Compound  Space group  Method  Remark  ω_max(Γ) [cm-1]
TeSe3O  P1  MACE-MPA-0 (machine-learned potential)  without LO-TO splitting  524